{"compound": "a-Ni–Al–Ta (63 at.% Ni, 29 at.% Al and 8 at.% Ta)", "method": "r2SCAN", "remark": "a learned potential made the glass; some cells are partly ordered", "Kubo-Greenwood resistivity at 300 K [μΩ cm]": 138}
{"compound": "a-Zr–Ta (66 at.% Zr and 34 at.% Ta)", "method": "r2SCAN", "remark": "a learned potential made the glass; some cells are partly ordered", "Kubo-Greenwood resistivity at 300 K [μΩ cm]": 138}
{"compound": "amorphous Ca68Ti20Mg12", "method": "r2SCAN", "remark": "a learned potential made the glass; the alloy has partly unmixed", "Kubo-Greenwood resistivity at 300 K [μΩ cm]": 102}
{"compound": "a-WIrTa (atomic ratio W:Ir:Ta = 50:40:10)", "method": "r2SCAN", "remark": "a learned potential made the glass", "Kubo-Greenwood resistivity at 300 K [μΩ cm]": 164}
{"compound": "a-Zr–Ti–Si (75 at.% Zr, 18 at.% Ti and 7 at.% Si)", "method": "r2SCAN", "remark": "a learned potential made the glass; some cells are partly ordered", "Kubo-Greenwood resistivity at 300 K [μΩ cm]": 163}
{"compound": "amorphous Ti47Zr27Ni26", "method": "r2SCAN", "remark": "a learned potential made the glass", "Kubo-Greenwood resistivity at 300 K [μΩ cm]": 178}
{"compound": "amorphous Mo68Ni18P14", "method": "r2SCAN", "remark": "a learned potential made the glass", "Kubo-Greenwood resistivity at 300 K [μΩ cm]": 139}
{"compound": "a-NiWB (atomic ratio Ni:W:B = 50:30:20)", "method": "r2SCAN", "remark": "a learned potential made the glass", "Kubo-Greenwood resistivity at 300 K [μΩ cm]": 157}